| compound | space group | functional | lowest q = 0 optical phonon frequency ν_opt (minus sign if imaginary) [cm^-1] |
|---|---|---|---|
| magnesium tin nitride | P-6m2 | MACE-MPA-0 (machine-learned potential) | 181.1 |
| Cu₃Co₃Sb₂ | P4mm | PET-OMat-S (machine-learned potential) | 85.89 |
| ordered HgS₀.₈Se₀.₂ | Immm | DFT (LDA) | -86.64 |
| NaCa2V3O10 | P4/mmm | MACE-MPA-0 (machine-learned potential) | -215.0 |